Calculated properties

According to WC, RuCuAl2 [P4/mmm] has an elastic Debye temperature of 509.9 K.
According to PBEsol, KHfS2 [R-3m] has an elastic Debye temperature of 323.3 K.
At the PBEsol level, zinc metasilicate (ZnSiO3) [Amm2, No. 38] shows an elastic Debye temperature of 490.7 K.
At the HSE12s level, AgTa [P4/mmm, No. 123] shows an elastic Debye temperature of 242.1 K.
According to PBEsol, CaAg2 [P6/mmm] has an elastic Debye temperature of 203.6 K.
At the MACE-MPA-0 (machine-learned potential) level, In3GaAs2Sb2 [Pm] shows an elastic Debye temperature of 200.8 K.
When CaTiO3 (Pnma) is measured, the Debye temperature is 750 K (calorimetric, from low-temperature heat capacity). According to HSE06, orthorhombic calcium titanium trioxide has an elastic Debye temperature of 791.6 K.
According to PBEsol, AlPS2Se2 [P1, No. 1] has an elastic Debye temperature of 243.6 K.
According to N12, CdS2Zn [P4/mmm, No. 123] (using the CdZnSe2 cell parameters) has an elastic Debye temperature of 227.3 K.
According to PET-OMat-S (machine-learned potential), NiTa5 [C2/m, No. 12] has an elastic Debye temperature of 248.1 K.
At the PBEsol level, Al4As5B2P [P3m1, No. 156] shows an elastic Debye temperature of 436.6 K.
According to MACE-MPA-0 (machine-learned potential), BaCuZn2 [R-3m, No. 166] has an elastic Debye temperature of 211.0 K.